gaseous Zn(CF3)2, name: bis(trifluoromethyl)zinc | B2GP-PLYP-D3(BJ)//ωB97X-D3(BJ) | IE_v 11.26 eV
Pt(MeCp)Me3 adsorbed on bare Co(0001), coverage 1.19 per nm², intact | vdW-DF2 (remark: the same calculation in r2SCAN+rVV10 missed its lab check; at best metastable, as a reacted form is lower in r2SCAN+rVV10) | adsorption energy E_ads (negative = exothermic) -0.60 eV
adsorbate-free Si(001)-(2x1), band of the umbrella of SiH3 bonded to Sn (one mode per cell) at the reacting site after the step SiH4(g) → SiH3* + H* (at the two atoms of one dimer (bare Si and bare Sn)), 2.4 nm² cell | r²SCAN+rVV10 (remark: the product may have lower forms) | ω_harm 835 cm-1 | harmonic freq. (deuterated, H → D) 618 cm-1
bare Mo(110) surface, C atom (in C2H5; bonded to 2 H and C, and to 3 Mo of the surface) of reacted EtI (split into C2H5 (on Mo) and I (on Mo)), coverage 0.89 per nm² | r²SCAN ΔSCF on r²SCAN+rVV10 geometries (remark: its lab check passed, but had no case like this; other products may be lower) | C 1s core-electron binding energy (CEBE) from E_F on a scale anchored to one measured line 284.67 eV
monoclinic HfO2 [P21/c], As on O's site, on the 4e site with 3 Hf + 1 O neighbours at a mean 2.19 Å | DD-RSH-CAM (remark: this method missed its lab check) | (3+/+) charge transition level above the VBM 3.43 eV | (3+/+) charge transition level below the CBM 3.35 eV | (+/-) charge transition level above the VBM 4.26 eV | (+/-) charge transition level below the CBM 2.52 eV
gas-phase reaction SiBrI3 → SiI3 + Br | rev-vdW-DF2//PBE0-D3(BJ) (remark: not checked against measurements) | Δ_rH(298 K) 325.7 kJ/mol
ScCl3(NH3) → ScCl2(NH3) + Cl (gas phase) | PBE0-D3(BJ)//ωB97X-D3(BJ) (remark: not checked against measurements) | ΔE_diss(0 K) 5.23 eV
amorphous InGaZnO4 of low density (5.53 g/cm³), In atom (neighbours O at 2.06, 2.19, 2.24 and 2.32 Å; H at 1.73 Å; nearest metal Zn at 2.94 Å; 1.73 Å from the defect) at an O vacancy holding one H (charge +1; as H on metal; the missing O was bonded to 3 Ga and 1 Zn; nearest metals Ga at 2.1 Å, Zn at 2.2 Å, Ga at 2.4 Å, Ga at 2.5 Å and Ga at 3.1 Å) | r2SCAN (remark: not checked against measurements; a learned potential made the glass; the structure isn't a minimum in HSE06; without the cell's charged background, about 0.2 eV higher per unit of positive charge; with the core hole its sign may differ) | initial-state In 1s core-level binding energy shift relative to the In average in the defect-free film 0.39 eV | initial-state contribution to the In 1s binding energy shift, referenced to the same atom with no defect present 0.48 eV